Simulation summary

| crystal | system | functional | remark | result |
|---|---|---|---|---|
| otherwise clean Si0.5Ge0.5(001)-2×1, strained to the lattice of Si (−2.0%) | reaction CH2* → CH* + H* (decomposition of an adsorbed fragment; the group's H moves to a surface Si atom that is two bonds from its site) bridging the two atoms of one dimer (Si and Si), 2.36 nm² cell | r²SCAN+rVV10 | one random arrangement of the alloy | ΔZPE‡ -0.18 eV; ZPE contribution to the reaction energy ΔE -0.08 eV |
| amorphous SiO2 with a surface OH concentration of 4.1 per nm² | reaction OH* + MeSO3H → O3SMe* + H2O (surface group's replacement), 1.45 nm² cell | r²SCAN+rVV10 | one patch of a glass that a learned potential made | zero-point energy correction to the activation energy from the adsorbed state -0.04 eV; ZPE contribution to the saddle-point energy relative to the separated reactants 0.01 eV; zero-point vibrational contribution to ΔE_ads in the pre-reaction state 0.05 eV; change in the reaction energy on including ZPE, for separated reactants going to separated products -0.04 eV |
| clean Si(111)-2×2 with adatoms | reaction Ga(CH3)3(g) → Ga(CH3)2* + CH3* (dissociative adsorption; Ga(CH3)2 goes to the Si rest atom and CH3 to the Si adatom) at an adatom and the nearest rest atom (bare Si and bare Si), 1.54 nm² cell | r²SCAN+rVV10 | - | zero-point energy correction to the activation barrier from the adsorbed state -0.02 eV; ΔE_ZPE of the TS, referenced to infinitely separated reactants -0.01 eV; ΔZPE_ads (pre-reaction state) 0.01 eV; zero-point correction to the reaction energy (from the separated reactants to the product) 0.06 eV |
| hydroxylated monoclinic ZrO2(-111) with 4.5×10¹⁴ cm⁻² bridging OH groups | reaction (O)2Zr(NEtMe)2* + H2O → (O)2Zr(NEtMe)(OH)* + HNEtMe (co-reactant's ligand exchange; following O-H* + Zr(NEtMe)4 → O-Zr(NEtMe)3* + HNEtMe and then O-H* + O-Zr(NEtMe)3* → (O)2Zr(NEtMe)2* + HNEtMe; the grafted Zr is bonded to four O of the surface), 1.33 nm² cell | r²SCAN+rVV10 | the reference surface relaxed to a lower form | zero-point correction to the activation barrier (from an intermediate) -0.01 eV; ZPE contribution to the saddle-point energy relative to the separated reactants 0.01 eV; zero-point vibrational contribution to ΔE_ads in the pre-reaction state 0.11 eV; change in the reaction energy on including ZPE, for separated reactants going to separated products 0.13 eV |
| bare bixbyite In2O3(111) | reaction HfCl4 → HfCl3* + Cl* (dissociative adsorption), 1.78 nm² cell | r²SCAN+rVV10 | other bonds change too | zero-point contribution to the forward activation energy, from the start of the path 0.00 eV; ZPE contribution to the saddle-point energy relative to the separated reactants 0.02 eV; zero-point vibrational contribution to ΔE_ads in the pre-reaction state 0.02 eV; ΔZPE of reaction (separated reactants → product) 0.02 eV |
| 4H-SiC(0001), with one H on each top Si atom | reaction Si-H* + MoO2Cl2 → Si-MoO2Cl* + HCl (ligand exchange on a hydrogen-ended surface), 0.98 nm² cell | r²SCAN+rVV10 | on the hexagonally stacked one of this polytype's two terraces; the saddle covers only part of the step | zero-point energy correction to the activation energy from the adsorbed state -0.02 eV; ZPE contribution to the saddle-point energy relative to the separated reactants -0.02 eV |
| Br/Ge(100)-(2×1) with Br-Ge-Ge-Br dimers | etch step (*Ge)GeBr3 → *GeBr + GeBr2(g) (GeBr2 leaving; once the site has reacted with 2 Br2), 1.28 nm² cell | r²SCAN+rVV10 | includes the strain of a crowded layer | zero-point correction to the activation barrier -0.01 eV |
| clean anatase TiO2(101) surface | reaction SiMe3(NMe2) → SiMe3* + NMe2* (dissociative adsorption), 1.16 nm² cell | r²SCAN+rVV10 | - | zero-point energy correction to the activation energy from the adsorbed state -0.03 eV; ZPE contribution to the saddle-point energy relative to the separated reactants -0.04 eV; zero-point vibrational contribution to ΔE_ads in the pre-reaction state -0.01 eV; ΔZPE of reaction (separated reactants → product) -0.01 eV |
| clean rutile SnO2(110) surface | ligand transfer O* + SO2Cl2 → O-SO2Cl* + Cl*, which hands Cl to a top Sn atom (originally bonded to 5 O), 1.29 nm² cell | r²SCAN+rVV10 | sensitive to the slab's thickness | zero-point correction to the activation barrier from the adsorbed state -0.03 eV; change in zero-point energy from the separated reactants to the transition state 0.00 eV; change in zero-point energy on adsorption, before reaction 0.03 eV; ΔZPE of reaction (separated reactants → product) 0.04 eV |
| Ru(0001), with a quarter layer of O in hcp hollows (2×2) | reaction Ru(EtCp)2 → Ru(EtCp)* + EtCp* (dissociative adsorption), 1.01 nm² cell | r²SCAN+rVV10 | - | zero-point energy correction to the activation energy from the adsorbed state -0.06 eV; ZPE contribution to the saddle-point energy relative to the separated reactants -0.10 eV; zero-point vibrational contribution to ΔE_ads in the pre-reaction state -0.04 eV; ΔZPE of reaction (separated reactants → product) -0.08 eV |
| bare GaN(10-10) | etch step CF4(g) → CF3 (on 1 Ga and 1 N) + F (on 1 Ga) (CF4 breaking its C-F bond), 0.99 nm² cell | r²SCAN+rVV10 | - | ZPE correction to the activation energy from the adsorbed state -0.04 eV; vibrational zero-point correction to the saddle-point energy relative to the infinitely separated reactants -0.03 eV; vibrational zero-point correction to ΔE_ads of the unreacted molecule 0.01 eV; ΔZPE of reaction, from isolated reactants to product 0.00 eV |